Simulation summary

Formula & Space group & Case & Functional & Result \\
\hline
NbSeS$_{3}$ & P1, triclinic & - & DFT-HSE06 & theoretical VBM–CBM gap 1.00 eV \\
Ti$_{2}$PoO$_{6}$ & P$\bar{3}$1m, trigonal & - & r2SCAN+rVV10 & average volume per atom 11.8 Å3/atom \\
ScTiSi & P4/nmm, tetragonal & wavelength: 633, thickness: 10 & DFT-PBEsol & minimum principal-axis plasma energy ħω_p,min 1.81 eV; reflectivity at 633 nm 56 %; −Re(ε)/Im(ε) at a wavelength of 633 nm 0.00; CIELAB lightness 79; CIE a* 3; yellowness (b*) 1 \\
CsHgScSe3 & P21/m & - & r2SCAN+rVV10 & lowest optical phonon frequency 30 cm⁻¹; maximum zone-center phonon frequency with LO-TO splitting 272 cm⁻¹; total bandwidth of hyperbolic dispersion 157 cm⁻¹; lowest polar phonon frequency 30 cm⁻¹ \\